DFT results

Crystal; Theory; Result
cubic zinc telluride (110) covered by chalcopyrite silver aluminum telluride (110); r2SCAN+rVV10; "interface separation work (W_sep) 0.81 J m-2; shortest cross-interface distance d_min 2.60 angstrom; dipole at the interface 0.09 eV"
rhombohedral bismuth(01-12) covered by hexagonal hafnium(0001); r2SCAN+rVV10; "interface separation energy 2.50 J m-2; shortest film–substrate distance 3.03 angstrom; ΔΦ (Hf relative to Bi) 0.58 eV"